First-principles data

an In vacancy near the interface of HfO2 on In-terminated InAs(001), 1.0 Å into the InAs from interface 2, the lower cation-terminated (001) face of InAs against HfO2, at a site bonded to 2 As + 2 O by HSE06 hybrid DFT (remark: one site in one model; one charge is only metastable; the defect moves or rebonds away from this site; this method missed its lab check) => thermodynamic transition level ε(0/-1) relative to the valence band maximum of amorphous HfO2 2.84 eV, thermodynamic transition level (0/-1), energy below the conduction band minimum of amorphous HfO2 2.72 eV
diamond-cubic Ge (Fd-3m), N on Ge's site next to Sn on Ge's site, net spin 1 μB at charge 0 and 0 μB at charge -1 by DD-r2SCAN + one-dimensional multiphonon theory with HSE06 coupling (remark: the carrier changes its orbital on the way; one vibration describes it poorly; from an extrapolated curve; such values missed their lab check badly, and real capture can be far faster) => hole trapping cross-section at 300 K, direct multiphonon mechanism, trap charge -1 before capture 4.7e-14 cm²
reaction Rh(PF3)* → Rh* + PF3* on Al/Rh-terminated RhAl(110) precovered with 7.9 P per nm², A = 1.01 nm² by optB88-vdW//rev-vdW-DF2 (remark: the same calculation in rev-vdW-DF2 missed its lab check on clean surfaces' barriers; the layer has a lower arrangement that the search missed; the surface itself rearranges; counts from the reactant's rearranged layer; the top may be too high, as its layer is in a higher form than the reactant's; the search may have missed a lower arrangement of the layer; the barrier may be too low, as DFT didn't follow the whole path; it binds differently on the clean surface) => coverage-induced shift of the transition-state energy from its clean-surface value, both relative to the gas phase -0.46 eV
the gas-phase ion-pair formation e⁻ + GeMe3(NiPr2) → GeMe3⁻ + NiPr2⁺ (rearranged) + e⁻ by ωB97M-V//ωB97X-D3(BJ) (remark: not checked against measurements) => thermodynamic threshold (T = 0 K) 6.51 eV
H2(ads) on (Al,Ir)-terminated IrAl(110) with I preadsorbed at 4.9 nm⁻², A = 1.02 nm² by rev-vdW-DF2 (remark: it may split as it lands) => total net Bader charge summed over the adsorbate atoms -0.02 e, ΔΦ_ads 0.00 eV, ω_max of the adsorbate (harmonic) 4250 cm-1
θ-alumina (C2/m), F–N defect pair (FO–NO), charge +1, spin 1/2, on the O site with 3 Al at a mean 1.83 Å and the O site with 3 Al at a mean 1.79 Å, about C1 symmetry, nucleus: Al with 4 O at 1.86 to 1.99 Å and 1 N at 1.88 Å, 1.88 Å from the atom with the most spin by DD-PBE0 on HSE06 geometries (remark: the isotropic part lacks core polarization) => isotropic hyperfine parameter a for ²⁷Al -34.7 MHz, axial part b of the aluminum-27 hyperfine interaction (A∥ = A_iso + 2b) -0.66 MHz
(101) facet of SiO2 in the α-cristobalite phase capped with 4.9 NH2 per nm², O atom (in O2; bonded to O; accepting an H bond from N) of reacted O3 (split into H2NO (with NH2 from the slab, with no bond to the surface) and O2 (on Si)), 0.61 nm⁻² coverage by r2SCAN on r2SCAN+rVV10 geometries (remark: one of several forms of this termination; the surface is metastable, as it has a lower form; other products may be lower) => atoms-in-molecules (AIM) charge on O in the ground state -0.21 e
monoclinic hafnium oxide, Ti–Zr defect pair (TiHf–ZrHf), charge +1, spin 1/2, about C1 symmetry, nucleus: O with 1 Ti at 2.06 Å, 1 Zr at 2.24 Å and 1 Hf at 2.27 Å, with the most spin by HSE06 hybrid DFT => ¹⁷O hyperfine coupling (Axx + Ayy + Azz)/3 -48.3 MHz, anisotropic ¹⁷O hyperfine coupling constant b (A∥ = a + 2b) -122 MHz, CQ(¹⁷O) -13.8 MHz, asymmetry of the EFG tensor 0.25, spin-up minus spin-down electron count in the atom's Voronoi cell 0.824 electrons, local s-channel spin population (PAW-sphere projection) 0.012 electrons
Mg-doped polar orthorhombic ZrO2 (Pca2₁) with Mg on 6.25% of cation sites and charge-compensating vacancies on 3.12% of O sites, (001) thin film, 0% epitaxial strain, one Zr30Mg2O62 SQS supercell, lowest unconstrained path found for ferroelectric switching of 32 f.u. by r2SCAN meta-GGA (remark: not checked against measurements; the polar phase is strongly distorted; its saddle is one of uniform reversal) => energy barrier for polarization reversal 13.1 meV per formula unit
AlN in the NaCl (B1) structure containing 25% zinc and 25% tin on the metal sites, 0 GPa, Al24Zn12Sn12N48 quasirandom supercell, single configuration by HSE06 on r2SCAN+rVV10 geometries (remark: the same calculation in r2SCAN+rVV10 missed its lab check) => total energy relative to the wurtzite structure 456.2 meV per formula unit
AlBr3/D0_23-ZrAl3(110) (Al-terminated) by optB88-vdW//rev-vdW-DF2 (remark: the same calculation in rev-vdW-DF2 missed its lab check) => surface binding energy of the adsorbate, Eb (negative if bound) -2.33 eV, E_form (ref. Al(s), HBr(g), H2(g)) -5.59 eV
amorphous InGaZnO4 of low density (4.75 g/cm³), O atom (of a hydroxyl; neighbours Ga at 1.81 Å (which has 4 O), Zn at 1.98 Å (4 O); H at 0.966 Å; 0.97 Å from the defect) at interstitial H (charge +1; as a hydroxyl; nearest metals Ga at 2.4 Å, Zn at 2.6 Å, Ga at 3.2 Å, In at 3.2 Å and Ga at 3.4 Å), 1 eV broadening, energy scale calibrated to ZnO's measured peak by LAK with a full core hole on r2SCAN geometries (remark: such values missed their lab check; a learned potential made the glass; includes a lasting rearrangement of the glass) => O K-edge XANES onset energy at σ = 0.25 Mb 533.80 eV, O K-edge XAS centroid (528–548 eV) 539.34 eV, O K-edge NEXAFS peak position (1st of 3) 536.2 eV, O K-edge XAS peak position (peak 2 of 3) 537.8 eV, O K-edge absorption peak energy (3rd of 3 peaks) 541.6 eV